First-principles data

With RPBE, we obtain for MeOH adsorbed on W(110), with half a layer of O in threefold hollows (2×1) (molecular adsorption, coverage 0.88 nm⁻²) a shortest adsorbate–surface O–W distance of 2.44 Å.